DFT results

Mo(CH3NCH2)_ads → Mo_ads + CH3NCH2_ads on molybdenum (111) was studied in r2SCAN+rVV10//rev-vdW-DF2 (remark: this method puts whole depositions too far uphill), where its surface reaction energy ΔE, each adsorbate in its own cell equals -0.03 eV.
the elementary step CH2CHCHCHO* + O* → CH2CHCHCO* + OH* on Ru(0001) was studied in RPBE//rev-vdW-DF2 (remark: not checked against measurements), where its surface reaction energy ΔE, each adsorbate in its own cell equals 0.36 eV.